Calculated properties

monoclinic magnesium sesquicarbide [C2/m, monoclinic] ((100) biaxial strain, ε = -1.5%) was studied in TASK, where its calculated energy band gap equals 2.6 eV. Within PBEsol+D3, Zn3In2Se6 [R3] is found to have a direction-averaged hole mass m_h (harmonic mean) of 0.302 mₑ. tetragonal B2NP [I-42d, tetragonal] was studied in GFN1-xTB (tight binding), where its compression modulus equals 243 GPa. Within PBEsol, AlB2N3 [P3m1] (+1% biaxial strain in the (11-20) plane) is found to have a strain-induced change in total energy of 3.135 meV atom⁻¹ and a ⟨σ_∥⟩ (tension positive) of 6.826 GPa.